DFT results

At the DFT-PBE level, the (11-20) surface plane of HfZr intermetallic (P-6m2, #187) (4.8 Å thin film) shows a density of electronic states g(E) within roughly 0.2 eV on either side of the Fermi level of 1.312 states/eV per atom.
At the PBE+D3(BJ) level, Bi_Se (site 5 of 7) in Hf4SSe7 (P1, #1) (1 out of 14) (remark: doubtful: the moment doesn't fit the electron count, so bands are partly filled on this k-mesh) shows a total spin moment per cell of 0.734 Bohr magnetons and a largest local magnetic moment (spin contribution) of 0.159 Bohr magnetons.
At the MACE-MPA-0 (machine-learned potential) level, the (101) surface plane of nickel thallium selenide Ni2TlSe2 (I4/mmm, #139) (3.7 Å thin film) shows a surface energy of 0.3 J m-2.
At the DFT-PBE level, the (110) surface of Mg2Pb (Fm-3m) (4.9 Å film) shows an E_vac − E_VBM of 3.6 eV.
According to DFT (LDA), the (11-20) surface plane of sodium chromium sulfide NaCrS2 (P-3m1, #164) (5.3 Å thin film) (remark: doubtful: it includes the strain energy of another functional's geometry) has a surface energy of 1.0 J m-2.
At the DFT (r2SCAN) level, CdSnSiGeO7 (P1, #1) shows a computed electronic band gap of 3.0 eV.
At the MACE-MPA-0 (machine-learned potential) level, V_Hf^{0} in hafnium zirconium oxide HfZrO4 (I4_1/a, #88) (24-atom supercell, referenced to the pure elements) shows an E_form of 15.9 eV.
As measured, Pt (Fm-3m) has a work function of 5.32 eV (Richardson plot, thermionic emission). According to DFT-PBE, the (001) surface plane of face-centered cubic Pt (5.9 Å thin film) has an electron work function of 5.7 eV.
According to DFT-PBE, the (001) surface of RuCoSi2 (P21) (13.7 Å film) has a computed electronic band gap of 0.0 eV.
At the DFT-PBE level, the (110) surface plane of PtPdAuIn intermetallic (Pmm2, #25) (4.8 Å thin film) shows a density of electronic states g(E) within roughly 0.2 eV on either side of the Fermi level of 0.368 states/eV per atom.
According to DFT-PBE, V_O^{0} (4-fold site) in barium calcium tungsten oxide Ba2CaWO6 (I4/m, #87) (30 atoms per supercell) (remark: doubtful) has a total spin moment per cell of 0.241 Bohr magnetons and a largest local magnetic moment (spin contribution) of 0.044 Bohr magnetons.
At the DFT-PBEsol level, the (100) surface plane of epsilon-Ag3Sn (Pmmn, #59) (4.8 Å thin film) shows an electron work function of 4.4 eV.
At the DFT (r2SCAN) level, the (100) surface plane of LaCuOS (P4/nmm, #129) (7.9 Å thin film) shows a CBM depth below vacuum of 2.1 eV.
According to RPBE, the tin germanide SnGe15 (Cm, #8) has a density of electronic states g(E) within roughly 0.4 eV on either side of the Fermi level of 0.069 states/eV per atom.
According to rSCAN, HfZr3Sn4S16 (P2/m) (remark: doubtful: it includes the strain energy of another functional's geometry) has a mixing energy relative to ZrSnS4 and HfSnS4 in the Imma structure of 0.093 meV atom⁻¹.
When Ag (phase not stated) is measured, the work function is 4.26 eV (relatively uncertain value, photoemission). At the DFT (r2SCAN) level, the (10-10) surface plane of hcp Ag (P6_3/mmc, #194) (7.5 Å thin film) shows an electron work function of 4.4 eV.
According to BLYP, FePbGeTaO6 (F-43m, #216) has a total magnetic moment per atom of 0.5 μB per atom.
At the DFT-PBE level, the (100) surface plane of Cu5Al intermetallic (C2/m, #12) (6.3 Å thin film) shows a surface energy of 1.3 J m-2.
At the PBEsol+D3 level, the (110) surface plane of zinc-blende BP (F-43m, #216) (6.4 Å thin film) (remark: doubtful: it includes the strain energy of another functional's geometry) shows a surface energy of 2.4 J m-2.
At the DFT-PBEsol level, the (100) surface plane of PdSeS (Pca2_1, #29) (5.7 Å thin film) shows an electron work function of 4.9 eV.
At the rVV10 level, the (001) surface plane of AuGa intermetallic (Pnma, #62) (6.3 Å thin film) shows a density of electronic states g(E) within roughly 0.2 eV on either side of the Fermi level of 0.345 states/eV per atom.
According to DFT-PBE, Y_Mg in magnesium zinc oxide MgZn2O3 (Pmm2, #25) (1 out of 8) (remark: doubtful: it includes the strain energy of another functional's geometry) has a ΔE_sub of -0.9 eV.
At the DFT-PBE level, the (100) surface plane of vanadium tungsten nitride VWN2 (Imm2, #44) (5.7 Å thin film) shows a surface energy of 2.6 J m-2.
At the DFT (r2SCAN) level, the (11-20) surface plane of tin silicide SnSi3 (R3m, #160) (6.1 Å slab, dangling bonds saturated with H) shows a CBM depth below vacuum of 3.3 eV.